Simulation summary

hexagonal CaYPt$_{4}$Sn$_{2}$ in P-6m2, hexagonal, neutral vacancy on the Pt sublattice (next to 1 Ca, 4 Pt, 3 Sn and 3 Y), 32-atom supercell, referenced to the pure elements
functional: LAK
remark: doubtful: it includes the strain energy of another functional's geometry
formation energy: 1.29 eV

cubic ZnPo in F-43m, cubic, neutral vacancy on the Zn sublattice, Po-rich limit, 32-atom supercell
functional: PET-MAD-S 1.6 (machine-learned potential)
formation energy: 1.07 eV

tetragonal Cu$_{6}$MnWSe$_{8}$ in P-4m2, tetragonal, neutral antisite Se on the Cu sublattice (site 2 of 3), 32-atom supercell, referenced to the pure elements
functional: MACE-MPA-0 (machine-learned potential)
remark: doubtful
formation energy: 1.37 eV

rhombohedral NiBi$_{2}$PtO$_{6}$ in R3, rhombohedral, neutral vacancy on the O sublattice (2-fold site), 30-atom supercell, referenced to the pure elements
functional: PBEsol
formation energy: 2.43 eV

Hf2S3Se in Pm, neutral Se interstitial, 24-atom cell, from the pure elements
functional: r2SCAN+D3(BJ)-ATM
formation energy: 2.05 eV

orthorhombic Pd$_{5}$CuSn$_{2}$ in Pbam, orthorhombic, neutral vacancy on the Pd sublattice (site 1 of 3), 32-atom supercell, referenced to the pure elements
functional: r2SCAN+D3(BJ)-ATM
formation energy: 1.27 eV

cubic BaCa$_{3}$Pd in Pm-3m, cubic, neutral B interstitial defect, 40-atom supercell, referenced to the pure elements
functional: SevenNet-0 (machine-learned potential)
formation energy: 1.32 eV

orthorhombic Ba$_{3}$Au in Cmcm, orthorhombic, neutral vacancy on the Ba sublattice (14-fold site), Au-rich limit, 24-atom supercell
functional: r2SCAN+SOC
remark: doubtful: it includes the strain energy of another functional's geometry
formation energy: 0.82 eV

cubic MgIrPtZn in F-43m, cubic, neutral N interstitial defect, 32-atom supercell, referenced to the pure elements
functional: r2SCAN
formation energy: 3.11 eV

tetragonal MgPt$_{6}$Bi in P4/mmm, tetragonal, neutral native Mg interstitial, 32-atom supercell, referenced to the pure elements
functional: PET-OMAD-S (machine-learned potential)
formation energy: 2.60 eV

orthorhombic Hf$_{2}$TiN$_{2}$O$_{3}$ in Amm2, orthorhombic, neutral vacancy on the Hf sublattice (site 2 of 3), 48-atom supercell, referenced to the pure elements
functional: r2SCAN
remark: doubtful: it includes the strain energy of another functional's geometry
formation energy: 14.29 eV

cubic LaAuCu$_{4}$ in F-43m, cubic, neutral antisite Au on the Cu sublattice, 24-atom supercell, referenced to the pure elements
functional: LDA
remark: doubtful: it includes the strain energy of another functional's geometry
formation energy: -0.77 eV

triclinic Ba$_{3}$Sr$_{3}$Ca$_{8}$ in P-1, triclinic, neutral vacancy on the Ca sublattice (next to 2 Ba, 6 Ca and 4 Sr), 28-atom supercell, referenced to the pure elements
functional: r2SCAN+rVV10
formation energy: 1.15 eV

trigonal ordered Mg$_{0.5}$Cd$_{0.25}$Zn$_{0.25}$S in P3m1, trigonal, neutral native Mg interstitial, 48-atom supercell, referenced to the pure elements
functional: PET-OMat-S (machine-learned potential)
formation energy: 1.11 eV

monoclinic ordered Hf$_{0.2}$Zr$_{0.8}$Se$_{2}$ in C2/m, monoclinic, neutral vacancy on the Se sublattice (site 1 of 5), 30-atom supercell, referenced to the pure elements
functional: HSE06+D3(BJ)
formation energy: 4.14 eV

monoclinic MgPb$_{4}$Se$_{5}$ in C2/m, monoclinic, neutral antisite Se on the Pb sublattice (site 1 of 2), 30-atom supercell, referenced to the pure elements
functional: r2SCAN-L
remark: doubtful: it includes the strain energy of another functional's geometry
formation energy: 2.46 eV

YAuIn in P31m, neutral Au vacancy (next to 6 In and 3 Y), 27-atom cell, from the pure elements
functional: r2SCAN
formation energy: 1.66 eV

tetragonal ordered Mg$_{0.5}$Zn$_{1.5}$LaAl$_{2}$ in P-4m2, tetragonal, neutral antisite Mg on the La sublattice, 30-atom supercell, referenced to the pure elements
functional: r2SCAN+SOC
remark: doubtful: it includes the strain energy of another functional's geometry
formation energy: 3.00 eV

orthorhombic CdHg$_{2}$Te$_{3}$ in Pmm2, orthorhombic, neutral vacancy on the Cd sublattice, 24-atom supercell, referenced to the pure elements
functional: r2SCAN-L
remark: doubtful: it includes the strain energy of another functional's geometry
formation energy: 2.16 eV

antarcticite (CaH$_{12}$O$_{6}$Cl$_{2}$), neutral native H interstitial, 42-atom supercell, referenced to the pure elements
functional: optB86b-vdW
remark: doubtful: it includes the strain energy of another functional's geometry
formation energy: 3.65 eV

tetragonal MnRh$_{2}$In in P4/mmm, tetragonal, neutral antisite Rh on the In sublattice, -1% biaxial (001) strain, 32-atom supercell, elemental reference states
functional: MACE-MPA-0 (machine-learned potential)
formation energy: 1.23 eV

monoclinic Hg$_{2}$ZnSTe$_{2}$ in Cm, monoclinic, neutral vacancy on the Hg sublattice (site 1 of 4), 36-atom supercell, referenced to the pure elements
functional: PBEsol
formation energy: 0.83 eV

rhombohedral ordered MoS$_{1.5}$Se$_{0.5}$ in R3m, rhombohedral, neutral vacancy on the Mo sublattice (site 2 of 4), 36-atom supercell, referenced to the pure elements
functional: optB88-vdW
remark: doubtful: it includes the strain energy of another functional's geometry
formation energy: 5.12 eV

In2GaAl3As6 in P3m1, neutral As vacancy (site 2 of 6), 36-atom cell, from the pure elements
functional: mBEEF
remark: doubtful: it includes the strain energy of another functional's geometry
formation energy: 2.54 eV